{"formula": "a-SiO2/1L-MoS2 heterostructure", "case": "O atom (bonded to 3 Si at 1.76 to 1.80 Å; 4.4 Å from the defect's centre; 5.5 Å into the amorphous SiO2 from the interface) at an O vacancy (charge +2; 1.8 Å into the amorphous SiO2 from the interface) in a stack", "xc": "PBEsol ΔSCF on HSE06+D3(BJ) geometries", "remark": "atoms' shifts narrowly missed their lab check; one small model of the interface; includes a wider rearrangement of the stack", "core-level shift (CLS) of O 1s from its mean binding energy inside the pristine (defect-free) amorphous SiO2 [eV]": 3.28, "initial-state component of the O 1s binding-energy shift, referenced to the average peak position inside the pristine a-SiO2 [eV]": 3.76, "ΔBE(O 1s), final-state component, w.r.t. avg. BE inside defect-free a-SiO2 [eV]": -0.48}
{"formula": "amorphous oxide with a metal composition of In:Ga:Zn = 3:1:1", "case": "O atom (neighbours Ga at 1.92 Å (which has 5 O), In at 2.10 Å (5 O), In at 2.15 Å (6 O); 2.5 Å from the defect) at an O vacancy holding one H (charge -1; as H on metal; the missing O was bonded to 2 In and 1 Ga; nearest metals In at 2.0 Å, Ga at 2.2 Å, In at 2.3 Å, In at 3.4 Å and Ga at 3.6 Å)", "xc": "r2SCAN ΔSCF", "remark": "not checked against measurements; a learned potential made the glass; metals trap two of the electrons, and in HSE06 such forms are almost never as stable as charge +1; without the cell's charged background, about 0.2 eV higher per unit of positive charge", "oxygen 1s core-level binding energy minus its mean value in the film without defects [eV]": 0.39}
{"formula": "Al2O3 on InGaZn4O7 (both amorphous)", "case": "O atom (bonded to 3 Al at 1.85 to 1.94 Å; 5.0 Å from the defect's centre; 0.6 Å into the amorphous Al2O3 from the interface) at an O vacancy (charge +2; 1.0 Å into the amorphous InGaZn4O7 from the interface) in a stack", "xc": "HSE06 ΔSCF", "remark": "atoms' shifts narrowly missed their lab check; one small model of the interface; includes a wider rearrangement of the stack", "O 1s binding energy shift with respect to the same atom without the defect [eV]": 1.14}
{"formula": "amorphous oxide with a metal composition of In:Ga:Zn = 2:1:3", "case": "O atom (neighbours In at 2.05 Å (which has 5 O), In at 2.09 Å (6 O), In at 2.11 Å (6 O); 2.95 Å from the defect) at interstitial H (charge -1; as H on metal; nearest metals Zn at 1.7 Å, In at 1.9 Å, Zn at 2.9 Å, Zn at 3.4 Å and Ga at 3.5 Å)", "xc": "r2SCAN ΔSCF", "remark": "not checked against measurements; a learned potential made the glass; usually not the lowest form at this charge; includes a lasting rearrangement of the glass; without the cell's charged background, about 0.2 eV higher per unit of positive charge", "oxygen 1s core-level binding energy minus its mean value in the film without defects [eV]": -0.79}
{"formula": "monoclinic zirconium oxide", "case": "titanium–scandium defect pair (TiZr–ScZr), charge -1, atom: O with 1 Ti at 1.83 Å, 1 Sc at 2.16 Å and 1 Zr at 2.19 Å, 1.8 Å from the defect", "xc": "r2SCAN ΔSCF", "remark": "such values missed their lab check", "O 1s XPS chemical shift vs. the equivalent site in the defect-free crystal [eV]": -0.15, "O 1s core-level binding energy shift relative to the average over O sites in the perfect crystal [eV]": -0.38, "initial-state component of the oxygen 1s XPS chemical shift, referenced to the same crystallographic site in the defect-free host [eV]": 0.10, "final-state contribution to the O 1s core-level shift relative to the same site in the perfect crystal [eV]": -0.25}
{"formula": "amorphous InZnO_x (In/Zn = 1/5)", "case": "O atom (of those within 4 Å) whose 1s level changes most at interstitial H (charge -1)", "xc": "HSE06 ΔSCF on r2SCAN geometries", "remark": "not checked against measurements; a learned potential made the glass; without the cell's charged background, about 0.2 eV higher per unit of positive charge; some sites aren't minima in HSE06; some sites include a lasting rearrangement of the glass; most sites probably have a lower form", "avg. ΔBE(O 1s) (24 sites, vs. mean O BE of the defect-free film) [eV]": -0.16, "minimum ΔEB(O 1s) over 24 sites, referenced to the mean for O in the defect-free film [eV]": -0.99, "O 1s chemical shift with respect to the average O 1s binding energy in the defect-free film, highest of 24 sites [eV]": 0.54, "mean O 1s binding-energy shift of the 3 sites coordinated by 1 In and 2 Zn, referenced to the mean for O in the defect-free film [eV]": -0.69, "mean O 1s binding-energy shift of the 8 sites coordinated by 1 In and 3 Zn, referenced to the mean for O in the defect-free film [eV]": -0.06, "avg. ΔBE(O 1s) (7 sites bonded to 4 Zn, vs. mean O BE of the defect-free film) [eV]": -0.18}
{"formula": "Al2O3 on In0.5Ga0.5As(001) (cation-term.)", "case": "O atom (bonded to 2 Al at 1.71 to 2.11 Å and 1 Ga at 1.85 Å; 1.5 Å from the defect's centre; 0.9 Å into the amorphous Al2O3 from the interface) at an O vacancy (charge +2; at the interface) in a stack", "xc": "r2SCAN ΔSCF on HSE06 geometries", "remark": "atoms' shifts narrowly missed their lab check; one small model of the interface; the alloy is an ordered stand-in", "O 1s binding energy shift with respect to the same atom without the defect [eV]": 0.61}
{"formula": "amorphous oxide with a metal composition of In:Ga:Zn = 2:3:1", "case": "O atom (neighbours Ga at 1.89 Å (which has 4 O), In at 2.21 Å (4 O), In at 2.30 Å (6 O), In at 2.35 Å (4 O); 2.48 Å from the defect) at an O vacancy holding two H (charge 0; as two H on metals; the missing O was bonded to 1 In and 2 Ga; nearest metals Ga at 2.0 Å, In at 2.1 Å, Ga at 2.5 Å, In at 3.0 Å and Ga at 3.4 Å)", "xc": "LAK ΔSCF on r2SCAN geometries", "remark": "not checked against measurements; a learned potential made the glass", "oxygen 1s core-level binding energy minus its mean value in the film without defects [eV]": 0.04}